1. first transition state in the aqueous cleavage of the Si-O bond of Si(OH)3-OHf(OH)3 (a cluster model of a silicate of Hf) by F⁻, 3 further explicit waters, etchant at 1 mol/L, associative path; at this point: Si-F forms: B3LYP-D4/C-PCM interatomic distance r(Si-O) for the bond to the departing group 1.692 Å, magnitude of the imaginary vibrational frequency 178 1/cm, interatomic distance r(Si-F) for the developing bond 2.222 Å, ∠(incoming group···central atom–leaving group) 78 deg